DFT results

Task: estimate the r²SCAN+rVV10 result for monoclinic Sc₂SeS₂ [C2/c, No. 15].
Answer: ΔEf -2.09 eV per atom

Q: What does r²SCAN+U give for CuNi2CrO6 [P1]?
A: The ρ_calc is 5.14 g/cm³, the E_hull (compound itself excluded from the hull) is 41 meV atom⁻¹ and the DOS(EF) is 0.08 per eV per atom.

Task: estimate the PBEsol+DMFT at 600 K result for YTi15O24 [R-3] (double counting: following, bands: pbesol, kelvin: 600).
Answer: proportion of the DMFT states at the poorer bandgap edge belonging to one kind of magnetic ion 91 %

Task: estimate the r²SCAN result for NbCr2GaC2 [P63/mmc].
Answer: net magnetic moment μ 0.66 μ_B/atom